Computed values

At the PW91 level, trigonal Sc2InGaO6 in P-3m1, trigonal (-0.8% biaxial strain in the (0001) plane) shows a CBM effective mass of 0.30 mₑ. According to LDA, orthorhombic In2Ga3P2As3 in Imm2, orthorhombic (at 4 GPa) has a CBM effective mass of 0.05 mₑ. At the GGA-PBE level, orthorhombic Sr2BiTaO6 in Pmm2, orthorhombic shows a CBM effective mass of 2.10 mₑ. At the GGA-PBEsol level, orthorhombic Hf3SiO8 in Immm, orthorhombic (-1.5% biaxial strain in the (100) plane) shows a CBM effective mass of 0.86 mₑ. As measured, unstrained ZnO (hexagonal (C6v), P63mc) has an electron mass of 0.28 m_e (single crystal). At the r2SCAN+D3(BJ)-ATM level, wurtzite ZnO in P63mc (-1% uniaxial strain along [1-100]) shows a CBM effective mass of 0.19 mₑ. According to GGA-PBEsol, AgCu7O4 in P2/m (+1.5% biaxial strain in the (010) plane, other dimensions held) (remark: doubtful: the k-points may have missed a band edge, or a crossing of bands) has a CBM effective mass of 1.05 mₑ. According to GGA-PBE, rhombohedral CaPbS2 in R-3m, rhombohedral has a CBM effective mass of 0.27 mₑ. At the PBE+D3(BJ) level, trigonal Zn3S2Se in P3m1, trigonal (+2.4% biaxial strain in the (11-20) plane, other dimensions held) shows a CBM effective mass of 0.13 mₑ.